Simulation summary

r²SCAN gives orthorhombic Cu2 O5 Sr3 in #71 a spacing between the uppermost valence band and the next one of like spin of 0.00 eV.
r2SCAN+U gives monoclinic Co1 N4 Na2 O12 in #14 a spacing between the uppermost valence band and the next one of like spin of 0.00 eV and a depth of the opposite-spin valence-band top below the VBM of 0.17 eV.
r²SCAN gives monoclinic Co1 K1 N3 U1 in #11 a spacing between the uppermost valence band and the next one of like spin of 0.11 eV.
r2SCAN+rVV10 gives monoclinic K3 Np1 Sc2 Te6 in #12 a spacing between the uppermost valence band and the next one of like spin of 0.18 eV.
r²SCAN gives monoclinic Ac2 O6 Rh1 Zn1 in #14 a spacing between the uppermost valence band and the next one of like spin of 0.00 eV.
r²SCAN predicts that triclinic Ag1 Cu1 O8 Pu2 in #2 has a spacing between the uppermost valence band and the next one of like spin of 0.10 eV.
r2SCAN+rVV10 gives monoclinic Cl6 Cu1 Hg1 Tl2 in #12 a spacing between the uppermost valence band and the next one of like spin of 0.28 eV.
r2SCAN+U gives monoclinic Ba6 Co6 F1 O16 in #8 a spacing between the uppermost valence band and the next one of like spin of 0.13 eV.